DFT results

When a Ti atom (in I2Ti; bonded to 2 I, and to 2 O of the surface) of the adsorbed product of the step O-H* + O-TiI3* → (O)2TiI2* + HI (earlier: TiI4 binds at O-H and loses I as HI) on hydroxylated anatase TiO2(001), with 4.7 terminal OH per nm² (coverage 0.78 per nm²) is calculated with PBEsol ΔSCF on r2SCAN+rVV10 geometries (remark: its lab check passed, but had no case like this; the real surface's full reconstruction is left out; its calibration, in a metal, may not carry over; the product may have lower forms; less sure for a transition metal in a compound), the core-level Ti 2p3/2 binding energy (from the vacuum level of the adsorbate-free surface, calibrated to one measured line) is 462.17 eV.
We ran r2SCAN ΔSCF on a Ti atom (bonded to 1 H at 1.74 Å and 6 N at 2.13 to 2.19 Å; bonded to the added H; 2.2 Å into the electrode from the electrode's outer plane) at interstitial H (3.2 Å into the electrode from the electrode's outer plane) in a stack of amorphous SiO2 sandwiched between TiN(001) electrodes with 1.7 additional O atoms/nm² (remark: atoms' shifts narrowly missed their lab check; one small model of the interface) and found that its core-level Ti 2p3/2 binding energy (from the Fermi level, calibrated to one measured line) is 454.91 eV and its core-level Ti 2p binding-energy shift (relative to the mean line inside the electrode without the defect) is -0.18 eV.
We ran LAK ΔSCF on r2SCAN geometries on a Ti atom (bonded to 3 N at 1.98 to 2.11 Å, 2 O at 2.15 to 2.17 Å and 1 Cl at 2.35 Å; bonded to the added Cl; in the electrode's outer plane that the polarization points towards) at Cl on O's site (1.5 Å into the orthorhombic Hf0.5Zr0.5O2 from the electrode's outer plane that the polarization points towards) in a stack of TiN(111)/orthorhombic Hf0.5Zr0.5O2/TiN(111) stack with 5.6 additional O atoms per nm² (remark: atoms' shifts narrowly missed their lab check; one small model of the interface; the oxide has a head-to-head domain wall) and found that its core-level Ti 2p3/2 binding energy (from the Fermi level, calibrated to one measured line) is 454.34 eV and its core-level Ti 2p binding-energy shift (relative to the mean line inside the electrode without the defect) is -0.68 eV.
We ran RPBE ΔSCF on r2SCAN+rVV10 geometries on a surface Ti atom (bonded to 8 Si, and to O of the adsorbate; 0.1 Å above the adsorbate-free surface's top heavy atom) beside reacted SiMe3(OMe) (split into C3H9Si (on Si and Ti) and CH3O (on Ti)) on pristine C54 TiSi2(001) (surface concentration Γ = 0.64 nm⁻²) (remark: its lab check passed, but had no case like this; the thin slab distorts; the surface is metastable, as it has a lower form; its calibration, in a metal, may not carry over; other products may be lower) and found that its core-level Ti 2p3/2 binding energy (from the Fermi level, calibrated to one measured line) is 454.36 eV.
When a surface Ti atom (bonded to 5 N, and to N of the adsorbate; 0.1 Å below the adsorbate-free surface's top heavy atom) beside intact adsorbed MeNH2 on clean TiN(100) (surface concentration Γ = 0.86 nm⁻²) is calculated with RPBE ΔSCF on r2SCAN+rVV10 geometries (remark: its lab check passed, but had no case like this; its calibration, in a metal, may not carry over), the core-level Ti 2p3/2 binding energy (from the Fermi level, calibrated to one measured line) is 454.86 eV.